- Zr3AlN (space group Cmcm), -0.5% biaxial strain in the (001) plane: PBE longest distance from N to its first shell of neighbours 2.317 Å, strain normal to the (001) plane 0.336 %
- ZrSnS4 (space group C2/m, monoclinic): rev-vdW-DF2 energy of formation -1.04 eV per atom
- PbSnO2 (space group P4mm, tetragonal): LDA shear modulus (Hill average) 23.22 GPa, Young's modulus (Hill average) 59.50 GPa, elastic constant C11 97.33 GPa, elastic constant C12 84.49 GPa, elastic constant C13 25.43 GPa
- 21R-carborundum (space group R3m, rhombohedral), uniaxially strained by +1.5% along [0001]: PBE+D3(BJ) hole mass (harmonic mean over directions) 0.725 m_e [measured: unstrained SiC (alpha, wurtzite, P63mc): hole mass = 1 m_e (300 K)]
- FeMn2Pt (space group Pmmm, orthorhombic): PET-OMat-S (machine-learned potential) (remark: not the ground state) lowest optical phonon at the zone centre (negative if imaginary) 135.3 cm⁻¹
- La2FeAlO6 (space group R-3, rhombohedral), +0.8% (0001) biaxial strain: PBE largest spin moment on one atom 3.999 μB
- GeSi6C7 (space group R3m): PBE density 3.594 g/cm³, mean distance to the nearest neighbour 1.901 Å, lattice constant a 3.118 Å, lattice constant c 53.55 Å, mean distance from the Ge site to its 4 nearest neighbours 1.953 Å
- SrNbNi4O8 (space group P4/m, tetragonal): PBE+U net moment 0.38 μB per atom
- manganese ditelluride (space group Pa-3, cubic): PBE (remark: doubtful) density of states within about 0.4 eV of the Fermi level 0.718 states/eV per atom
- BiInSe2Te (space group R3m, rhombohedral): PBEsol+D3 (remark: without LO-TO splitting) top optical phonon 177 cm⁻¹
- CdZn3O4 (space group Cm): PBE+D3 hole mass (harmonic mean over directions) 0.263 m_e
- KSrWNbO6 (space group F-43m, cubic): PBE volume 13.0 Å³ per atom
- SrCaTi2O6 (space group P4/mmm, tetragonal), lattice parameters set to BaCaTi2O6 values: PBE mean electron mass 0.59 electron masses
- KNi2Se2 (space group I4/mmm, tetragonal), -1% (001) biaxial strain: PBEsol (remark: without LO-TO splitting) top optical phonon 237 cm⁻¹
- ordered GaP0.6As0.4 (space group R3m, rhombohedral): PBEsol hole mass (harmonic mean over directions) 0.154 m_e
- W2TeO9 (space group Cmmm, orthorhombic): HSE06@PBE computed band gap 2.28 eV